DFT results

| compound | space group | system | functional | remark | energy of substitution [eV] |
|---|---|---|---|---|---|
| IrAs₃ (iridium triarsenide) | Im3̄ | Ru dopant on an Ir site, 1 in 8 | LDA | doubtful: it includes the strain energy of another functional's geometry | 0.77 |
| BaCuSi2P3 | P21/m | Sr substituting for Ba, 1 in 6 | PBEsol | - | 0.35 |
| In₃SbTe₂ (IST) | C2/m | Se dopant on a Te site, 1 in 10 | r2SCAN | doubtful: it includes the strain energy of another functional's geometry | -0.29 |
| Ti2CN | P-1 | O substituting for C (site 1 of 2), 1 in 6 | MACE-MPA-0 (machine-learned potential) | - | -3.80 |
| Co₃Ni₃Si₄ | Pmm2 | Au dopant on a Ni site (next to 2 Co, 3 Ni and 6 Si), 1 in 12 | MACE-MPA-0 (machine-learned potential) | - | 1.02 |
| InGaSb₂ | Pmc2₁ | Sn dopant on an In site, 1 in 8 | PBEsol | doubtful | 0.46 |
| In3Ga3P4As2 | P1 | Ge substituting for As (site 1 of 2), 1 in 6 | MACE-MPA-0 (machine-learned potential) | - | 0.92 |
| In₂CuMnS₄ | I4̄2m | Zn dopant on an In site, 1 in 8 | rMS-RPBEl | doubtful: it includes the strain energy of another functional's geometry | -1.41 |
| Nb₃Cr₃C | Fd3̄m | Ti dopant on a Nb site, 1 in 12 | PBEsol | - | -0.22 |
| Heusler TiCu₂Al | - | W dopant on a Cu site, 1 in 16 | r2SCAN | - | 1.10 |
| ZrMo₂ReS₈ | Pmm2 | In dopant on a Mo site (site 2 of 2), 1 in 4 | rVV10 | - | 3.01 |
| M-gadolinium tantalate | - | Cd dopant on a Gd site, 1 in 4 | r2SCAN | doubtful: the cell isn't fully relaxed | 9.00 |
| PoI₄ (polonium tetraiodide) | P1̄ | S dopant on an I site (2-fold site), 1 in 24 | r2SCAN+D4 | doubtful: it includes the strain energy of another functional's geometry | 1.61 |
| SnTiO₃ | P1̄ | vanadium dopant on a Ti site, 1 in 6 | r2SCAN+rVV10 | - | 2.24 |
| Sc₃Cu₂Ga₃ | Cmcm | Ge dopant on a Ga site (10-fold site), 1 in 18 | r2SCAN | - | -0.31 |
| NiHfP₂ | P4/nmm | Au dopant on a Ni site, 1 in 8 | LDA | doubtful: it includes the strain energy of another functional's geometry | 2.49 |